Calculated properties

r²SCAN predicts that the 12 O atoms (those within 4 Å of the defect) at an O vacancy holding one H (charge +1; as H on metal; the missing O was bonded to 1 Ga and 2 Zn; nearest metals Ga at 1.7 Å, Zn at 2.2 Å, Zn at 2.3 Å, Ga at 3.2 Å and Ga at 3.4 Å) in InGaZnO4 (amorphous) (remark: not checked against measurements; a learned potential made the glass; without the cell's charged background, about 0.2 eV higher per unit of positive charge) has an initial-state ⟨E_B(defect) − E_B(no defect)⟩ for the O 1s level of the same atoms of 0.17 eV.